Calculated properties

one H atom on free-standing monolayer 1H-WS2 with two S vacancies, one in each face and as close as they can be (at the transition state for passing through) was studied in rev-vdW-DF2 on r2SCAN+rVV10 geometries, where its total spin moment M_s equals 1 μ_B.
Within HSE06 hybrid DFT, a Si vacancy near the interface of SiO2 on the polar faces of 4H-SiC (model 3) (5.8 Å into the 4H-SiC from interface 1, the Si face, (0001), of 4H-SiC against SiO2, at a site bonded to 4 C) (remark: one site in one model; the defect moves or rebonds away from this site) is found to have a total spin magnetization in charge state 0 of 2 μ_B, a d(C–C), shortest across the vacancy in the 0 charge state of 1.54 Å and a largest Hirshfeld atomic magnetic moment, on C, in charge state 0 of 0.48 μ_B.
Within HSE06 hybrid DFT, a Si dangling bond (backed by three O) after Cl addition, near the SiO2/Si(001) interface (model 2) (distance from interface 1 into the amorphous SiO2: 2.6 Å) (remark: one site in one model) is found to have a total spin magnetization in charge state 0 of 0.00 μ_B, a closest-neighbor bond length of the Cl atom, to Si, charge state 0 of 1.995 Å and an IAO partial charge on Cl (charge state 0) of -0.27 e.
an As-site vacancy near the interface of Al2O3 atop As-terminated GaAs(001) (9.4 Å into the GaAs from interface 1, the upper As-terminated (001) face of GaAs against Al2O3, at a site bonded to 4 Ga) was studied in HSE06 hybrid DFT (remark: one site in one model), where its total spin magnetization in charge state 0 equals 1 μ_B, its d(Ga–Ga), shortest across the vacancy in the 0 charge state equals 2.84 Å and its largest Hirshfeld atomic magnetic moment, on Ga, in charge state 0 equals 0.33 μ_B.
N on O's site with added H near the interface of amorphous HfO2 on amorphous In2O3 (0.6 Å into the amorphous In2O3 from interface 1) was studied in HSE06 hybrid DFT (remark: one site in one model; the passivant doesn't stay bonded at the defect; its depth differs with its charge), where its total spin magnetization in charge state +1 equals 1 μ_B and its largest Hirshfeld atomic magnetic moment, on N, in charge state +1 equals 0.81 μ_B.
Within HSE06 hybrid DFT, a single silicon vacancy near the boundary between SiO2 and (110) Si0.75Ge0.25 epitaxially strained to Si (at a depth of 0.8 Å in the Si0.75Ge0.25 from interface 1, with 1 O + 3 Si as nearest neighbors) (remark: one site in one model) is found to have a total spin magnetization in charge state +2 of 0.00 μ_B and a closest O···Si approach across the vacancy at charge state +2 of 1.63 Å.
interstitial H near the interface of amorphous Al2O3 on ZnO(11-20) (depth 5.5 Å in ZnO from interface 1, O-bonded (1) at charge +1, Zn-bonded (3) at charge -1) was studied in HSE06 hybrid DFT (remark: one site in one model), where its total spin magnetization in charge state +1 equals 0.00 μ_B, its closest-neighbor bond length of the H atom, to O, charge state +1 equals 0.970 Å and its IAO partial charge on H (charge state +1) equals 0.33 e.
the P_S defect in freestanding single-layer 2H-MoS2 at −2% biaxial strain was studied in HSE06 hybrid DFT (remark: the spin is unsure; such sites, shapes and spins missed their lab check), where its net spin magnetic moment (q = +1) equals 2 μ_B.
Ga substituting for Hf near the a-HfO2/a-InGa3Zn2O8 interface (at a depth of 6.1 Å in amorphous HfO2 from interface 1, 7-fold coordinated by O) was studied in HSE06 hybrid DFT (remark: one site in one model), where its total spin magnetization in charge state -1 equals 0.00 μ_B, its closest-neighbor bond length of the Ga atom, to O, charge state -1 equals 1.849 Å and its IAO partial charge on Ga (charge state -1) equals 1.10 e.
Within HSE06 hybrid DFT, Mg substituting for Ga near the a-Al2O3/a-InGaZnO4 interface (at a depth of 0.2 Å in amorphous InGaZnO4 from interface 2, 5-fold coordinated by O) (remark: one site in one model) is found to have a total spin magnetization in charge state +1 of 0.00 μ_B, a closest-neighbor bond length of the Mg atom, to O, charge state +1 of 1.968 Å and an IAO partial charge on Mg (charge state +1) of 1.70 e.
a single F atom on a freestanding 1H-MoS2 monolayer with one S vacancy in the top surface (permeation TS) was studied in r2SCAN+rVV10 (remark: bonds of the sheet break open), where its total spin moment M_s equals 1 μ_B, its μ_anti,max (PAW sphere) equals 0.51 μ_B and its maximum atomic magnetic moment, absolute value integrated over the PAW sphere equals 0.52 μ_B.
interstitial carbon close to the interface of Al2O3 with the (0001) face of 4H-SiC (3.1 Å into the amorphous Al2O3 from interface 1, the Si face, (0001), of 4H-SiC against Al2O3, bonded to 1 Al + 2 O at charge +2, bonded to 4 Al at charge -4) was studied in HSE06 hybrid DFT (remark: one site in one model), where its total spin magnetization in charge state -1 equals 1 μ_B, its closest-neighbor bond length of the C atom, to O, charge state -1 equals 1.376 Å, its IAO partial charge on C (charge state -1) equals -0.48 e and its largest Hirshfeld atomic magnetic moment, on C, in charge state -1 equals 0.58 μ_B.
Within HSE06 hybrid DFT, a near-interface interstitial H atom in the Al2O3-on-Al0.25Ga0.75N(0001) stack (amorphous Al2O3 side of interface 2, 2.1 Å in, Al0.25Ga0.75N N face (000-1), bonds to 1 O when q = +1, to 2 Al when q = -1) (remark: one site in one model; its depth differs with its charge) is found to have a total spin magnetization in charge state -1 of 0.00 μ_B, a closest-neighbor bond length of the H atom, to Al, charge state -1 of 1.652 Å and an IAO partial charge on H (charge state -1) of -0.29 e.
Within HSE06-D3(BJ) on r2SCAN+rVV10 geometries, the system of one B atom and a single unsupported 1H-MoS2 sheet without defects (at its landing site) (remark: bonds of the sheet break open) is found to have a total spin moment M_s of 1 μ_B and a calculated gap between the highest occupied and lowest unoccupied states at Γ for a sheet supercell of 81 atoms of 1.45 eV.
V_O + H near the HfO2/Si(001) interface (depth 2.7 Å into a-HfO2 above interface 1, the upper Si(001) face) was studied in HSE06 hybrid DFT (remark: one site in one model), where its total spin magnetization in charge state +1 equals 0.00 μ_B, its closest-neighbor bond length of the H atom, to Hf, charge state +1 equals 2.121 Å and its IAO partial charge on H (charge state +1) equals -0.33 e.
Within HSE06 hybrid DFT, C interstitial close to the Si(001)/Si4O5N2 interface (0.7 Å into the Si from interface 2, bonded to 1 H + 3 Si at charge +2, bonded to 3 Si at charge -2) (remark: one site in one model; its rebonding leaves an atom further out short of a bond) is found to have a total spin magnetization in charge state -1 of 1 μ_B, a closest-neighbor bond length of the C atom, to Si, charge state -1 of 1.783 Å, an IAO partial charge on C (charge state -1) of -1.15 e and a largest Hirshfeld atomic magnetic moment, on Si, in charge state -1 of 0.50 μ_B.
Within HSE06 hybrid DFT, V_Al near the interface of coherently strained Al0.25Ga0.75N on GaN(0001) (6.1 Å deep in Al0.25Ga0.75N, from interface 2 (N-polar (000-1) GaN against Al0.25Ga0.75N), 4-fold N coordinated) (remark: one site in one model) is found to have a total spin magnetization in charge state -3 of 0.00 μ_B and a d(N–N), shortest across the vacancy in the -3 charge state of 3.50 Å.
Within r2SCAN+rVV10, one Ne atom on free-standing monolayer 1H-MoS2 with two neighbouring S vacancies in the upper face (upper-face physisorption minimum) is found to have a total spin moment M_s of 0.00 μ_B.
an O vacancy near the interface of Al2O3 on Ge(001) (0.6 Å into the amorphous Al2O3 from interface 2, the lower (001) face of Ge against Al2O3, at a site bonded to 1 Al + 2 Ge) was studied in HSE06 hybrid DFT (remark: one site in one model), where its total spin magnetization in charge state -1 equals 1 μ_B, its closest Ge···Al approach across the vacancy at charge state -1 equals 2.91 Å and its largest Hirshfeld atomic magnetic moment, on Ge, in charge state -1 equals 0.22 μ_B.
Within r2SCAN meta-GGA, an interstitial Rh solute atom in amorphous Si:H with c_H = 10 at.% (q = -1, ensemble mean over amorphous models, lowest-energy site in each) (remark: a learned potential made the glass) is found to have a total magnetization of 0.0 μ_B.
Al on Ga's site with added H near the interface of amorphous Al2O3 on β-Ga2O3(-201) (interface 1, 0.5 Å deep in β-Ga2O3) was studied in HSE06 hybrid DFT (remark: one site in one model), where its total spin magnetization in charge state +1 equals 0.00 μ_B.
Within HSE06-D3(BJ) on r2SCAN+rVV10 geometries, one H atom on free-standing monolayer h-BN with a four-atom hole (one N and its three neighbours) whose 6 rim atoms each carry one H (at its landing site) is found to have a total spin moment M_s of 1 μ_B and a calculated gap between the highest occupied and lowest unoccupied states at Γ for a sheet supercell of 74 atoms of 3.78 eV.
Within HSE06 hybrid DFT, O vacancy with added N near the amorphous SiO2/amorphous InGaZnO4 interface (model 2) (distance from interface 1 into the amorphous InGaZnO4: 1.2 Å) (remark: one site in one model) is found to have a total spin magnetization in charge state +5 of 0.00 μ_B, a closest-neighbor bond length of the N atom, to O, charge state +5 of 1.192 Å and an IAO partial charge on N (charge state +5) of 0.24 e.
a Si dangling bond (backed by three Si) with added OH near the interface of HfSiO4 on Si(001) (0.7 Å into the Si from interface 1, the upper (001) face of Si against HfSiO4) was studied in HSE06 hybrid DFT (remark: one site in one model; its depth differs with its charge), where its total spin magnetization in charge state 0 equals 0.00 μ_B.